Computed values

1. TiAgZn6 [P4/mmm], Zr_Ti, 1 out of 4: DFT (PBEsol) substitution energy -0.27 eV
2. YMnRuC2 [I-4m2], Mo substituting for Ru, 1 in 5: DFT (PBEsol) substitution energy 0.54 eV
3. HfZrCN [P3m1], Ta_Hf (next to 6 C), 1 out of 8: PET-OMAD-S (machine-learned potential) substitution energy 0.05 eV
4. chalcopyrite cadmium germanium arsenide [I-42d], W_Ge, 1 out of 8: r2SCAN meta-GGA substitution energy 1.90 eV